{"formula": "hydroxylated (0001) surface of α-Al2O3 with a bridging OH density of 15.3 nm⁻²", "case": "adsorbed product of the step O-H* + VO(OiPr)3 → O-VO(OiPr)2* + iPrOH, coverage 0.73 per nm²", "xc": "r2SCAN on r2SCAN+rVV10 geometries", "remark": "the product may have lower forms", "shift of the vacuum level by the adsorbate (relative to the adsorbate-free surface) [eV]": -0.11}